{"compound": "stannite Cu₂ZnSnSe₄", "system": "silicon incorporated on the selenium sublattice, 1 in 16", "method": "r2SCAN", "substitution energy [eV]": 2.43}
{"compound": "AgInSnTe4", "space_group": "I-4", "system": "Nb substituting for Sn, 1 in 5", "method": "r2SCAN", "substitution energy [eV]": 0.36}
{"compound": "Pt₆Pd₂B", "space_group": "Fm3̄m", "system": "copper incorporated on the platinum sublattice, 1 in 24", "method": "PBEsol", "substitution energy [eV]": -0.23}
{"compound": "paraelectric SbSI", "system": "mercury incorporated on the antimony sublattice, 1 in 8", "method": "LDA", "remark": "doubtful: it includes the strain energy of another functional's geometry", "substitution energy [eV]": 1.53}
{"compound": "Ba₂ZnO₃", "space_group": "C2/c", "system": "arsenic incorporated on the oxygen sublattice (site 1 of 4), 1 in 12", "method": "vdW-DF", "substitution energy [eV]": 5.11}
{"compound": "TiSe2", "system": "As substituting for Se in a sheet, 1 in 24", "method": "HSE06", "remark": "doubtful: it includes the strain energy of another functional's geometry", "substitution energy [eV]": 1.75}
{"compound": "CrPd₂Au", "space_group": "P4/mmm", "system": "platinum incorporated on the gold sublattice, 1 in 8", "method": "AM05", "remark": "doubtful: it includes the strain energy of another functional's geometry", "substitution energy [eV]": -0.24}
{"compound": "BaCuBi", "space_group": "P6₃/mmc", "system": "germanium incorporated on the bismuth sublattice, 1 in 8", "method": "optB88-vdW", "substitution energy [eV]": 0.51}
{"compound": "tetragonal PtS", "system": "bismuth incorporated on the platinum sublattice, 1 in 16", "method": "LDA", "remark": "doubtful: it includes the strain energy of another functional's geometry", "substitution energy [eV]": 1.31}
{"compound": "Cu4GaP10", "space_group": "R3m", "system": "Co substituting for Cu (6-fold site), 1 in 8", "method": "r2SCAN", "substitution energy [eV]": 0.12}
{"compound": "Ti₂Nb₄Co₇", "space_group": "R3m", "system": "aluminum incorporated on the titanium sublattice (15-fold site), 1 in 8", "method": "r2SCAN+rVV10", "remark": "doubtful: it includes the strain energy of another functional's geometry", "substitution energy [eV]": 0.02}
{"compound": "ScIn4GaN6", "space_group": "P3", "system": "Ge substituting for In (site 1 of 2), 1 in 12", "method": "r2SCAN+SOC", "remark": "doubtful: it includes the strain energy of another functional's geometry", "substitution energy [eV]": 0.17}
{"compound": "stannite Cu₂CdGeSe₄", "system": "zinc incorporated on the copper sublattice, 1 in 8", "method": "PET-OMAD-S (machine-learned potential)", "substitution energy [eV]": -0.40}
{"compound": "Sc₂AsS", "space_group": "R3̄m", "system": "molybdenum incorporated on the scandium sublattice, 1 in 14", "method": "PET-MAD-S 1.6 (machine-learned potential)", "substitution energy [eV]": 3.81}
{"compound": "Ag₁₃In₃", "space_group": "Amm2", "system": "tin incorporated on the indium sublattice (next to 11 Ag and 1 In), 1 in 6", "method": "PET-OMat-S (machine-learned potential)", "substitution energy [eV]": 0.23}
{"compound": "Ni₃Cu₃S₈", "space_group": "R3̄m", "system": "gold incorporated on the copper sublattice (6-fold site), 1 in 6", "method": "MACE-MPA-0 (machine-learned potential)", "substitution energy [eV]": 0.67}
{"compound": "beta-CuB₄O₇", "system": "germanium incorporated on the boron sublattice (site 2 of 2), 1 in 16", "method": "SevenNet-l3i5 (machine-learned potential)", "substitution energy [eV]": 3.32}
{"compound": "Sr₂TiAlO₆", "space_group": "Fm3̄m", "system": "barium incorporated on the strontium sublattice, 1 in 8", "method": "HSE06", "substitution energy [eV]": 0.56}
{"compound": "infinite-layer CaCuO₂", "system": "germanium incorporated on the copper sublattice, 1 in 8", "method": "r2SCAN", "remark": "doubtful", "substitution energy [eV]": -0.79}
{"compound": "Ca4IrO6", "space_group": "R-3c", "system": "Bi substituting for Ir, 1 in 4", "method": "optB88-vdW", "remark": "doubtful: it includes the strain energy of another functional's geometry", "substitution energy [eV]": 1.80}
{"compound": "WSi2C3", "space_group": "P3m1", "system": "P substituting for C (next to 4 Si), 1 in 12", "method": "SevenNet-l3i5 (machine-learned potential)", "substitution energy [eV]": 0.54}
{"compound": "Mg₂SiO₄", "space_group": "Fd3̄m", "system": "beryllium incorporated on the silicon sublattice, 1 in 4", "method": "PET-OMat-S (machine-learned potential)", "substitution energy [eV]": 6.06}
{"compound": "Ti₆PtSn₂", "space_group": "P6̄2m", "system": "cadmium incorporated on the tin sublattice, 1 in 6", "method": "LDA", "remark": "doubtful: it includes the strain energy of another functional's geometry", "substitution energy [eV]": 1.49}
{"compound": "perovskite YVO₃", "space_group": "Pnma", "system": "hydrogen incorporated on the oxygen sublattice (4-fold site), 1 in 24", "method": "HSE06", "remark": "doubtful: it includes the strain energy of another functional's geometry", "substitution energy [eV]": 5.06}